crystal  space group  system  observed  theory  remark  result
In2Ga2SeTe3  Fmm2  -1.2% biaxial strain in the (001) plane  -  GGA-PBE  -  average volume per atom 29.8 Å³/atom
NaSbTe2  P4/mmm  -  -  BLYP  doubtful  mean density of states in a window of roughly ±0.2 eV centred on EF 0.489 states/eV per atom
PbAsO3  Fm-3m  at 2 GPa  -  MACE-MPA-0 (machine-learned potential)  without LO-TO splitting  highest phonon wavenumber at q = 0 (without LO–TO splitting) 506 1/cm
alpha-PbO2-type stannic oxide  -  -  SnO2 (rutile, P42/mnm): highest zone-centre phonon 782 cm⁻¹ (single crystal, B2g)  rigid-ion Morse (force field)  without LO-TO splitting  highest phonon wavenumber at q = 0 (without LO–TO splitting) 824 1/cm
Ta2NbSe2Te4  Cm  -  -  PBE+D3(BJ)  -  unit cell dimension a 14.12 Å; b 3.524 Å; c-axis length 8.987 Å; ρ 8.814 g/cm³; avg. NN distance rNN 2.642 Å; conventional unit cell angle β 108.8 degrees
TiW  Cmmm  -  -  EAM (force field)  -  softest optical mode frequency at q = 0 (negative if unstable) 99.46 1/cm
montroydite (mercury oxide)  -  -  -  r²SCAN  -  theoretical smallest direct gap 1.760 eV
Ir5Sn7  I4mm  +3% uniaxial deformation along [001]  -  revTPSS  doubtful  mean density of states in a window of roughly ±0.4 eV centred on EF 0.361 states/eV per atom
TiCrCSi  R3m  at 6 GPa  -  PET-MAD-S 1.6 (machine-learned potential)  -  average volume per atom 11.3 Å³/atom
La2AsF2Cl  P4mm  -  -  rVV10  doubtful: the gap is so narrow that the bands may be inverted  conduction-band effective mass 0.23 m_0
Cs2NaSbCl6  P4/mmm  P4/mmm ordering, 67% unlike pairs  -  BLYP  doubtful: it includes the strain energy of another functional's geometry  total energy with respect to the Fm-3m-ordered phase 34.48 meV/atom
TaNbRu2  P4/mmm  -1.5% (100) biaxial strain  -  GGA-PBE  -  mean density of states in a window of roughly ±0.2 eV centred on EF 0.908 states/eV per atom
C15 CaAl2  Fd-3m  -  -  revTPSS  -  mean density of states in a window of roughly ±0.2 eV centred on EF 0.464 states/eV per atom
CoPd  Fd-3m  -  -  PET-OMat-S (machine-learned potential)  -  heat of formation 0.10 eV atom⁻¹
Zr5CuPb3  P63/mcm  -1% (0001) biaxial strain  -  GGA-PBE  -  strain component in the direction normal to (0001) 0.555 %
TaNbC2  P4/mmm  -  -  WC  -  mean density of states in a window of roughly ±0.2 eV centred on EF 0.332 states/eV per atom; average vF 8.652 10⁵ m/s
LaYO3 (lanthanum yttrium oxide)  P3m1  under an applied pressure of 5 GPa  -  PET-OMat-S (machine-learned potential)  -  average volume per atom 14.6 Å³/atom
RbOH (rubidium hydroxide)  Cmcm  -  -  PET-OMat-S+D3(BJ) (machine-learned potential)  without LO-TO splitting  highest phonon wavenumber at q = 0 (without LO–TO splitting) 3724 1/cm
Hf4ZrC4O  R3m  +1.6% uniaxial deformation along [1-100]  -  r²SCAN  -  mean density of states in a window of roughly ±0.2 eV centred on EF 0.279 states/eV per atom
Re2Pb  I4/mmm  -  -  PET-OMAD-S (machine-learned potential)  -  softest optical mode frequency at q = 0 (negative if unstable) 44.24 1/cm
trogtalite (cobalt diselenide)  -  -  -  r²SCAN  -  mean density of states in a window of roughly ±0.4 eV centred on EF 0.746 states/eV per atom
Ga2PAs  Pmn21  -2% biaxial strain in the (001) plane  -  LDA+SOC  -  conduction-band effective mass 0.07 m_0
LaLuAl2O6  Fm-3m  -  -  GGA-PBEsol  -  theoretical smallest direct gap 3.185 eV
Pb2SeTe  P3m1  -  -  GGA-PBE  -  hole effective mass (harmonic mean over directions) 0.462 m_0
La2Ni2Ga3Al  Amm2  +1.5% biaxial strain in the (010) plane  -  MACE-MPA-0 (machine-learned potential)  -  average volume per atom 20.7 Å³/atom
Ca2ZnF6  Immm  -  -  PBE+D3(BJ)  -  conduction-band effective mass 0.61 m_0
WTeO6  P4mm  -  -  PET-OMat-S (machine-learned potential)  doubtful  modulus of rigidity (Hill average) 147.7 GPa; VRH Young's modulus 355.2 GPa; highest Γ-point phonon frequency of the simulation cell 1026 1/cm; Poisson's ratio (Voigt–Reuss–Hill average) 0.203; longitudinal sound velocity vl (polycrystalline) 8.119 km/s; transverse wave speed cT in a polycrystalline solid 4.958 km/s
zinc-blende HgSe  F-43m  -1.2% biaxial strain in the (001) plane  -  GGA-PBEsol  -  strain energy per atom 0.976 meV/atom; mean in-plane stress (negative in compression) -0.457 GPa
In2AlP2As  P3m1  -  -  BLYP  -  average volume per atom 27.0 Å³/atom
SnAl2  P6222  -  -  GGA-PBEsol  -  heat of formation 0.15 eV atom⁻¹
Mo4AlC3  P63/mmc  -1.5% uniaxial deformation along [11-20]  -  GGA-PBEsol  -  average volume per atom 11.8 Å³/atom
CdHgZnS3  Imm2  -  -  GGA-PBEsol  -  conduction-band effective mass 0.08 m_0